{"compound": "W2Zr2S6TeSe", "system": "two-dimensional (2D) nanosheet", "method": "DFT (PBEsol)", "enthalpy of formation [eV atom⁻¹]": -0.9}
{"compound": "SnSSe", "space_group": "P2_1/m, monoclinic", "method": "revPBE+D3(BJ)", "remark": "doubtful: it includes the strain energy of another functional's geometry", "enthalpy of formation [eV atom⁻¹]": -0.5}
{"compound": "CdSnBr4", "space_group": "C2/m, monoclinic", "method": "rev-vdW-DF2", "enthalpy of formation [eV atom⁻¹]": -1.0}
{"compound": "ordered AlP0.75Sb0.25", "space_group": "R3m, rhombohedral", "method": "PET-OMAD-S (machine-learned potential)", "enthalpy of formation [eV atom⁻¹]": -0.4}
{"compound": "L12 lanthanum tristannide", "space_group": "Pm-3m, cubic", "method": "r2SCAN meta-GGA", "remark": "doubtful: it includes the strain energy of another functional's geometry", "enthalpy of formation [eV atom⁻¹]": -0.6, "measured": "formation enthalpy -60.25 kcal/mol (AuCu3 type, 298 K, DTA)"}
{"compound": "AlIn3As2Sb2", "space_group": "Fmm2", "method": "DFT (PBE)", "enthalpy of formation [eV atom⁻¹]": -0.2}
{"compound": "AlGaSbBi", "space_group": "I212121", "method": "DFT (PBE)", "enthalpy of formation [eV atom⁻¹]": -0.1}
{"compound": "PbSiGe10", "space_group": "P1, triclinic", "method": "vdW-DF", "enthalpy of formation [eV atom⁻¹]": 0.2}
{"compound": "BiSb3PO4Cl", "space_group": "Cm", "method": "MACE-MPA-0 (machine-learned potential)", "enthalpy of formation [eV atom⁻¹]": -1.0}
{"compound": "HfSnSe3S", "space_group": "P1", "method": "DFT-LDA", "remark": "doubtful: it includes the strain energy of another functional's geometry", "enthalpy of formation [eV atom⁻¹]": -0.8}
{"compound": "LuRuB4", "space_group": "Pbam, orthorhombic", "method": "DFT (PBE)", "enthalpy of formation [eV atom⁻¹]": -0.6}
{"compound": "Sc3In2GaN6", "space_group": "C2/m, monoclinic", "method": "DFT (PBEsol)", "enthalpy of formation [eV atom⁻¹]": -0.9}
{"compound": "ZrGe2Si3O12", "space_group": "P1, triclinic", "method": "r2SCAN meta-GGA", "enthalpy of formation [eV atom⁻¹]": -2.7}
{"compound": "SrSiN2", "space_group": "P2_1/c, monoclinic", "method": "DFT (PBE)", "remark": "doubtful: it includes the strain energy of another functional's geometry", "enthalpy of formation [eV atom⁻¹]": -1.2}
{"compound": "Ta3V3B4", "space_group": "P2/m, monoclinic", "method": "DFT (PBEsol)", "enthalpy of formation [eV atom⁻¹]": -0.7}
{"compound": "Mg3ZnSi4O12", "space_group": "C2", "method": "MACE-MPA-0 (machine-learned potential)", "enthalpy of formation [eV atom⁻¹]": -2.8}